Simulation summary

Q: What does r²SCAN+U give for SFMO in No. 12?
A: The mean Bader charge (Sr) is 1.63 e, the mean Bader charge (Fe) is 1.90 e, the mean Bader charge (Mo) is 2.65 e and the mean Bader charge (O) is -1.30 e.

Q: What does r2SCAN give for Ga6Pt7Mg4 in No. 229?
A: The mean Bader charge (Mg) is 1.65 e, the mean Bader charge (Pt) is -1.27 e and the mean Bader charge (Ga) is 0.38 e.

Task: estimate the r2SCAN result for Pt4Rh5Ni in No. 123.
Answer: mean Bader charge (Ni) 0.25 e, mean Bader charge (Rh) 0.11 e and mean Bader charge (Pt) -0.20 e

Q: What does r2SCAN give for AuRh3Y4 in No. 123?
A: The mean Bader charge (Y) is 1.64 e, the mean Bader charge (Rh) is -1.66 e and the mean Bader charge (Au) is -1.59 e.

Q: What does r²SCAN+rVV10 give for Ba2CuAs3 in Fmmm?
A: The mean Bader charge (Ba) is 1.32 e, the mean Bader charge (Cu) is -0.10 e and the mean Bader charge (As) is -0.85 e.

Q: What does r²SCAN+rVV10 give for K3Sb in P63/mmc?
A: The mean Bader charge (K) is 0.70 e and the mean Bader charge (Sb) is -2.11 e.

Task: estimate the r²SCAN+U result for Cs2Fe2O9P2 in No. 2.
Answer: mean Bader charge (Cs) 0.91 e, mean Bader charge (Fe) 1.89 e, mean Bader charge (P) 3.86 e and mean Bader charge (O) -1.48 e

Q: What does r2SCAN give for Pt3Ge4 in No. 166?
A: The mean Bader charge (Pt) is -0.80 e and the mean Bader charge (Ge) is 0.60 e.

Q: What does r²SCAN+rVV10 give for Mg3Te2O6Br2 in No. 12?
A: The mean Bader charge (Mg) is 1.76 e, the mean Bader charge (Te) is 2.32 e, the mean Bader charge (Br) is -0.80 e and the mean Bader charge (O) is -1.39 e.

Task: estimate the r2SCAN result for Rh6InGa5 in Cmmm.
Answer: mean Bader charge (Rh) -0.67 e, mean Bader charge (In) 0.77 e and mean Bader charge (Ga) 0.65 e

Task: estimate the r2SCAN result for Pd15Ca2Sr2 in No. 166.
Answer: mean Bader charge (Sr) 1.42 e, mean Bader charge (Ca) 1.34 e and mean Bader charge (Pd) -0.37 e

Task: estimate the r2SCAN result for ZnAuMg in No. 189.
Answer: mean Bader charge (Mg) 1.60 e, mean Bader charge (Au) -1.79 e and mean Bader charge (Zn) 0.19 e

Task: estimate the r²SCAN+rVV10 result for LaY4Sb5 in Immm.
Answer: mean Bader charge (La) 1.56 e, mean Bader charge (Y) 1.75 e and mean Bader charge (Sb) -1.71 e

Task: estimate the r²SCAN+rVV10 result for wurtzite GaSb in P63mc.
Answer: mean Bader charge (Ga) 0.38 e and mean Bader charge (Sb) -0.38 e

Task: estimate the r2SCAN result for InNiLa in No. 62.
Answer: mean Bader charge (La) 1.26 e, mean Bader charge (Ni) -0.92 e and mean Bader charge (In) -0.35 e

Task: estimate the r2SCAN result for RhMg2Si in No. 194.
Answer: mean Bader charge (Mg) 1.54 e, mean Bader charge (Rh) -2.77 e and mean Bader charge (Si) -0.30 e

Task: estimate the r2SCAN result for GaPd6Sc2 in No. 166.
Answer: mean Bader charge (Sc) 1.71 e, mean Bader charge (Pd) -0.66 e and mean Bader charge (Ga) 0.54 e

Task: estimate the r2SCAN result for In3Cu2La3 in No. 189.
Answer: mean Bader charge (La) 1.30 e, mean Bader charge (Cu) -0.91 e and mean Bader charge (In) -0.69 e

Q: What does r2SCAN give for SnRhSr4 in No. 15?
A: The mean Bader charge (Sr) is 1.14 e, the mean Bader charge (Rh) is -2.08 e and the mean Bader charge (Sn) is -2.48 e.

Task: estimate the r²SCAN+U result for PaPtFeO6 in No. 163.
Answer: mean Bader charge (Fe) 1.98 e, mean Bader charge (Pt) 1.55 e, mean Bader charge (Pa) 2.94 e and mean Bader charge (O) -1.08 e

Task: estimate the r2SCAN result for ZnNb4 in No. 69.
Answer: mean Bader charge (Nb) 0.12 e and mean Bader charge (Zn) -0.47 e

Q: What does r2SCAN give for AuMg3 in No. 165?
A: The mean Bader charge (Mg) is 1.45 e and the mean Bader charge (Au) is -4.35 e.

Q: What does r²SCAN+rVV10 give for Rb2Y2HfSe6 in C2/m?
A: The mean Bader charge (Rb) is 0.81 e, the mean Bader charge (Y) is 1.96 e, the mean Bader charge (Hf) is 2.15 e and the mean Bader charge (Se) is -1.28 e.

Task: estimate the r2SCAN result for ordered Sc2Mg0.5Zn0.5Ga in No. 166.
Answer: mean Bader charge (Sc) 1.32 e, mean Bader charge (Mg) 1.18 e, mean Bader charge (Zn) -1.46 e and mean Bader charge (Ga) -2.50 e